Computed values

1. missing O atom with N added, near the boundary of amorphous Al2O3 on amorphous InGaZnO4, 2.5 Å into the a-InGaZnO4 from interface 2: TASK (remark: one site in one model; the defect moves or rebonds away from this site; includes a wider rearrangement of the stack; an unsure charge correction; the same calculation in HSE06 missed its lab check) (+4/-1) charge transition level above the VBM of amorphous InGaZnO4 1.06 eV
2. hydroxylated hexagonal La2O3(0001) (10.0 OH/nm²), surface O atom (bonded to 3 La; 1.0 Å below the adsorbate-free surface's top heavy atom) beside the adsorbed product of the step O-H* + ZnEt2 → O-ZnEt* + C2H6, areal coverage of 0.83 per square nanometer: r²SCAN ΔSCF on r²SCAN+rVV10 geometries (remark: its lab check passed, but had no case like this; one of several forms of this termination; the surface is metastable, as it has a lower form; the substrate's O line converged slowly; the product may have lower forms; a little less sure, as it converged slowly) oxygen 1s core-electron binding energy shift (ΔCEBE) from the same level in the substrate -0.18 eV, O 1s final-state shift vs. the substrate line 0.15 eV
3. baddeleyite-type HfO2, nearest-neighbor N_O–Ba_Hf pair, ground-state configuration in each charge state: r²SCAN (remark: the supercell may bias an open shell's anisotropy; not checked against measurements) lowest diagonal component of the elastic dipole tensor in its principal axes, for charge state +2 and a Fermi level at the valence band edge (positive if it swells the crystal) 11.9 eV, middle principal elastic dipole moment at charge +2, Fermi level at VBM (sign convention: positive expands the crystal) 23.4 eV, maximum principal elastic dipole, charge +2, E_F − E_VBM = 0 (positive for expansion) 30.8 eV
4. gas-phase SiCl(CH3)3 + NH2 → SiCl(CH2)(CH3)2 + NH3 abstraction transition state, on the doublet surface: ωB97X-D3(BJ) unsigned imaginary frequency ν_i 1808 cm^-1, sum of Hirshfeld atomic charges Σq over the fragment from reactant 1 0.04 e, net spin population on the first reactant fragment 0.47
5. thermal ALD growth of Mo on the Mo(321) surface by alternating (C5H5)2MoH2 and HCOOH pulses, doses: 10 Pa for 2 s then 100 Pa for 10 s, with 5 s purges: a mean-field microkinetic model on optB88-vdW//rev-vdW-DF2 (worse than guessing on published processes) (remark: this model missed its lab check; every site acts as a step edge in the model; the precursor already loosens a ligand as it lands; the model has no sink for the precursor's carbon, so any that stays limits growth; no sign that the precursor is stable; saturation is unsure, as dense layers rebuild the surface) maximum deposition temperature within the ALD window, scanned from 50 to 400 °C 400 °C
6. one S atom on free-standing graphene with a trivacancy, translocation transition state: rev-vdW-DF2 on r²SCAN+rVV10 geometries (remark: bonds of the sheet break open; the top is a crossing of two spin states, not a saddle) total magnetization 2 μ_B
7. atomic N adlayer on Al-terminated Ni2Al3(10-11), cell cross-section 1.21 nm^2: rev-vdW-DF2 (remark: lies above a mixture of thinner and denser layers in rev-vdW-DF2) Φ at 6.6 adsorbates per nm² 4.20 eV, average Bader charge per adsorbate at a coverage of 6.6 nm⁻² -2.34 e, Φ at 8.3 adsorbates per nm² 4.21 eV, average Bader charge per adsorbate at a coverage of 8.3 nm⁻² -2.31 e
8. 4H-SiC, Ga_C, 4H, on C(h), q = 0, 2S = 1, n_def = 1 × 10^20 cm^-3: PBEsol (partly with r²SCAN force constants) + T-matrix and Boltzmann transport (remark: the same calculation in r2SCAN missed its lab check; leaves out scattering by the defect's spin or reorientation; rough, as its electronic state depends on the k-points; sensitive to a small gap between the defect's levels) in-plane (⊥ c) lattice thermal conductivity at 300 K 124 W/m-K, lattice thermal conductivity along the c axis at 300 K 123 W/m-K
9. diffusion of the pair of substitutional Co and a vacancy on Si sites along the (114)[1-10] symmetric tilt grain boundary in C11b WSi2: r²SCAN (remark: not checked against measurements) migration energy barrier in the [1-10] direction 2.20 eV, migration energy barrier in the [22-1] direction 4.26 eV, migration barrier along the easiest direction, referenced to bulk 1.69 eV, migration barrier in the easiest direction minus the bulk's, plus the segregation energy -2.57 eV
10. gaseous Si(OEt)2, name: diethoxosilicon: binary-encounter-Bethe (BEB) theory on G0W0 levels//ωB97X-D3(BJ) (remark: not checked against measurements) σ_ion (total, electron impact, 70 eV) 18.2 Å², σ_ion (total, electron impact, 100 eV) 17.8 Å², σ_ion (total, electron impact, 200 eV) 14.3 Å², σ_ion (total, electron impact, 500 eV) 8.45 Å², σ_ion (total, electron impact, 1000 eV) 5.13 Å²
11. GaN, nearest-neighbor F_N–As_N pair, charge +1, spin 1/2, about C1 symmetry, nucleus: As with 4 Ga at 2.27 to 2.31 Å, part of the defect, 2.28 Å from the atom with the most spin: HSE06 (remark: this charge is never the stable one; the isotropic part lacks core polarization; in a test radical the isotropic part was over 25% off the all-electron value) ⁷⁵As hyperfine principal component A_1 (ordered by increasing magnitude) 19.2 MHz, intermediate-magnitude principal value of the ⁷⁵As hyperfine tensor 20.5 MHz, largest-magnitude principal value of the ⁷⁵As hyperfine tensor 50.4 MHz
12. transition state in the aqueous cleavage of the Si-Si bond of SiH2(SiH3)-SiH3 (a cluster model of silicon) by water, 1 further explicit water, in pure water, direct path with no adduct; at this point: Si-O forms, Si-Si breaks and H transfer: B3LYP-D4/C-PCM Si(central)–Si(leaving) bond length 3.071 Å, imag. freq. (abs. value) 153 cm^-1, internuclear distance of the nascent Si–O bond 1.769 Å, angle between the incoming and leaving groups at the reaction center 77 degrees